DFT results

* a-Si3N4 surface bearing 4.3 NH2 groups and 4.3 NH groups per nm², reaction [C2H3O2]* + Ru(cymene)(chd) → [C2H3O2]Ru(cymene)* + chd (Ru(cymene)(chd) = (1,3-cyclohexadiene)(p-cymene)ruthenium) at a full inhibitor layer of acetic acid (bound by AcOH + NH2* → C2H3O2* + NH3; 4.3 per nm²), less one molecule per cell,, lateral cell area 1.16 nm², under 10 Pa of gas: transition-state theory on r2SCAN+rVV10 (remark: not checked against measurements; from a constrained structure, not a true saddle; its edge-sharing tetrahedra may be unusually reactive; one patch of a glass that a learned potential made; the slab has a lower form; the true top may be higher; with estimated vibrations) log10 of the prefactor of the reaction from the adsorbed state in s⁻¹ at 250 °C 14.2, decadic logarithm of the rate coefficient in s⁻¹ for reaction out of the adsorbed state at 250 °C -17.3
* amorphous SiO2 with 4.1×10¹⁴ OH/cm², reaction [C6H4N3]* + Ru(tmm)(CO)3 → [C6H4N3]Ru(tmm)(CO)2* + CO (Ru(tmm)(CO)3 = tricarbonyl(trimethylenemethane)ruthenium) at a full inhibitor layer of benzotriazole (bound by benzotriazole + OH* → C6H4N3* + H2O; 2.1 per nm²), less one molecule per cell,, lateral cell area 1.45 nm², under 10 Pa of gas: transition-state theory on r2SCAN+rVV10 (remark: not checked against measurements; a lower path may exist; an unconfirmed saddle; one patch of a glass that a learned potential made; the reference layer relaxed to a lower form; the slab has a lower form; with estimated vibrations) log10 of the prefactor of the reaction from the adsorbed state in s⁻¹ at 250 °C 12.8, decadic logarithm of the rate coefficient in s⁻¹ for reaction out of the adsorbed state at 250 °C -7.8
* amorphous Al2O3 with 7.2×10¹⁴ OH/cm², reaction O-H* + WF6 → O-WF5* + HF at a full inhibitor layer of bis(dimethylamino)dimethylsilane (bound by SiMe2(NMe2)2 + H* → SiC4H12N* + C2H7N; 1.8 per nm²), lateral cell area 1.11 nm², under 10 Pa of gas: transition-state theory on r2SCAN+rVV10 (remark: not checked against measurements; from a constrained structure, not a true saddle; one patch of a glass that a learned potential made; the slab has a lower form; the top may be a constrained point on the way into the layer; with estimated vibrations) log10 of the prefactor of the reaction from the adsorbed state in s⁻¹ at 400 °C 12.2, decadic logarithm of the rate coefficient in s⁻¹ for reaction out of the adsorbed state at 400 °C 8.6
* bare TiN(100), reaction [C2H6N]* + Ru(EtCp)2 → EtCp* + [C2H6N]Ru(EtCp) (Ru(EtCp)2 = bis(ethylcyclopentadienyl)ruthenium) at a full inhibitor layer of bis(dimethylamino)dimethylsilane (bound by SiMe2(NMe2)2 → SiC4H12N* + C2H6N*; 1.1 per nm²), less one molecule per cell,, 1.78 nm² cell, gas at 10 Pa: transition-state theory on r2SCAN+rVV10 (remark: not checked against measurements; from a constrained structure, not a true saddle; with estimated vibrations) log10 of the prefactor of the reaction from the adsorbed state in s⁻¹ at 250 °C 13.5, decadic logarithm of the rate coefficient in s⁻¹ for reaction out of the adsorbed state at 250 °C -12.1
* clean Cu(111), reaction Hf(NEtMe)4 → C12H31HfN4* + H* (by C-H scission; Hf(NEtMe)4 = tetrakis(ethylmethylamido)hafnium) at a full inhibitor layer of acetylacetone (enol) (bound by Hacac → C5H7O2* + ½ H2; 2.7 per nm²), lateral cell area 1.48 nm², under 10 Pa of gas: transition-state theory on r2SCAN+rVV10 (remark: not checked against measurements; the inhibitors move aside, over an unknown barrier; with estimated vibrations) log10 of the prefactor of the reaction from the adsorbed state in s⁻¹ at 250 °C 13.1, decadic logarithm of the rate coefficient in s⁻¹ for reaction out of the adsorbed state at 250 °C -3.7
* clean Ru(0001), reaction Hf(NMe2)4 → C8H23HfN4* + H* (by C-H scission; Hf(NMe2)4 = tetrakis(dimethylamido)hafnium) at a full inhibitor layer of butylamine (bound by BuNH2 → C4H10N* + ½ H2; 2.5 per nm²), lateral cell area 1.57 nm², under 10 Pa of gas: transition-state theory on r2SCAN+rVV10 (remark: not checked against measurements; with estimated vibrations) log10 of the prefactor of the reaction from the adsorbed state in s⁻¹ at 250 °C 8.6, decadic logarithm of the rate coefficient in s⁻¹ for reaction out of the adsorbed state at 250 °C -0.3
* clean Mo(110), reaction [C4H9S]* + Hf(NMe2)4 → NMe2* + [C4H9S]Hf(NMe2)3 (Hf(NMe2)4 = tetrakis(dimethylamido)hafnium) at a full inhibitor layer of butanethiol (bound by BuSH → C4H9S* + ½ H2; 5.9 per nm²), lateral cell area 1.54 nm², under 10 Pa of gas: transition-state theory on r2SCAN+rVV10 (remark: not checked against measurements; an inhibitor lifts off the surface, over an unknown barrier; from a constrained structure, not a true saddle; with estimated vibrations) log10 of the prefactor of the reaction from the adsorbed state in s⁻¹ at 250 °C 9.1, decadic logarithm of the rate coefficient in s⁻¹ for reaction out of the adsorbed state at 250 °C -54.2
* clean W(110), reaction HfCp(OMe)3 → Hf(C5H5)(OMe)2* + OMe* (HfCp(OMe)3 = (cyclopentadienyl)trimethoxohafnium) at a full inhibitor layer of acetic acid (bound by AcOH → C2H3O2* + ½ H2; 7.4 per nm²), lateral cell area 1.48 nm², under 10 Pa of gas: transition-state theory on r2SCAN+rVV10 (remark: not checked against measurements; from a constrained structure, not a true saddle; with estimated vibrations) log10 of the prefactor of the reaction from the adsorbed state in s⁻¹ at 250 °C 8.2, decadic logarithm of the rate coefficient in s⁻¹ for reaction out of the adsorbed state at 250 °C -60.2
* clean Co(0001), reaction [C4H7O]* + Ru(EtCp)2 → EtCp* + [C4H7O]Ru(EtCp)* (Ru(EtCp)2 = bis(ethylcyclopentadienyl)ruthenium) at a full inhibitor layer of butanal (bound by butanal → C4H7O* + ½ H2; 6.1 per nm²), lateral cell area 1.47 nm², under 10 Pa of gas: transition-state theory on r2SCAN+rVV10 (remark: not checked against measurements; a structure isn't fully relaxed; a surface atom is drawn up, over an unknown barrier; from a constrained structure, not a true saddle; with estimated vibrations) log10 of the prefactor of the reaction from the adsorbed state in s⁻¹ at 250 °C 13.1, decadic logarithm of the rate coefficient in s⁻¹ for reaction out of the adsorbed state at 250 °C -68.7
* native copper oxide modeled as Cu2O(100) with 5.6 bridging OH nm⁻², reaction HfCl4 → HfCl3* + Cl* at a full inhibitor layer of butylphosphonic acid (bound by BuPO3H2 + OH* → PC4H10O3* + H2O; 5.6 per nm²), lateral cell area 1.43 nm², under 10 Pa of gas: transition-state theory on r2SCAN+rVV10 (remark: not checked against measurements; a surface atom is drawn up, over an unknown barrier; from a constrained structure, not a true saddle; with estimated vibrations) log10 of the prefactor of the reaction from the adsorbed state in s⁻¹ at 250 °C 12.5, decadic logarithm of the rate coefficient in s⁻¹ for reaction out of the adsorbed state at 250 °C -44.2
* amorphous HfO2 with 6.7 OH per nm², reaction MoO2Cl2 → MoO2Cl* + Cl* at a full inhibitor layer of butanethiol (bound by BuSH + OH* → C4H9S* + H2O; 3.3 per nm²), 1.19 nm² cell, gas at 10 Pa: transition-state theory on r2SCAN+rVV10 (remark: not checked against measurements; from a constrained structure, not a true saddle; one patch of a glass that a learned potential made; with estimated vibrations) log10 of the prefactor of the reaction from the adsorbed state in s⁻¹ at 400 °C 13.2, decadic logarithm of the rate coefficient in s⁻¹ for reaction out of the adsorbed state at 400 °C 9.0